Simulation summary

We ran r2SCAN meta-GGA on ZrTiW4 [F-43m] and found that its small-sphere absorption in water over the 400–700 nm range is 9.9 μm²/μm³ and its small-sphere absorption in water over the 700–1350 nm range is 3.1 μm²/μm³.
We ran r2SCAN+U on MgCo3O6 [C2] and found that its energy above the convex hull is 69 meV/atom and its ρ is 5.04 g/cc.
We ran r2SCAN+U on Sr2Ca6Mn7FeO24 [Amm2] and found that its formation energy is -2.46 eV per atom.
When orthorhombic HfRu6Sc5 [Immm] is calculated with r2SCAN meta-GGA, the shortest Hf–Ru bond length is 2.75 Å and the shortest Sc–Ru bond length is 2.76 Å.
We ran r2SCAN meta-GGA on hexagonal Hf2Sb3Zr3 [P63/mcm] and found that its m(Hf) is 0.03 Bohr magnetons and its m(Zr) is 0.23 Bohr magnetons.
We ran r2SCAN meta-GGA on Mg2VPt9 [P4/mmm] and found that its intraband plasma frequency is 3.90 eV, its Fermi-surface rms average of vF is 3.16 ×10⁵ m/s, its resistivity–mean free path product (ρλ) is 11.4 ×10⁻¹⁶ Ω m², its minimum plasma frequency is 2.98 eV, its ωp,max is 4.28 eV and its resistivity × MFP along the best axis is 9.55 ×10⁻¹⁶ Ω m².
We ran r2SCAN meta-GGA on TlS2AtO8 [C2/m] and found that its effective mass of electrons along the crystallographic b axis is 0.79 m₀ and its electron effective mass in a direction tilted 8 degrees from the c axis is 5.0 m₀.
We ran r2SCAN meta-GGA on cubic Al3NNb3 [Fd-3m] and found that its reflectance at 450 nm is 50 %, its reflectance at 550 nm is 51 %, its reflectance at 633 nm is 56 % and its reflectance at 650 nm is 57 %.